Simulation summary

compound; system; functional; remark; reaction energy to the separated products [eV]; ΔE_rxn (adsorbed products, before desorption) [eV]; desorption energy of the gas-phase product [eV]
Si0.75Ge0.25(001) 2×1 surface under H coverage; reaction H* + H* → H2(g) (recombinative desorption) at the two atoms of one dimer (Si-H and Si-H), A = 2.41 nm² per surface cell; ωB97M-V//r2SCAN+rVV10 with a CCSD(T) cluster correction; "not checked against measurements; one random arrangement of the alloy"; 2.23; 2.18; 0.04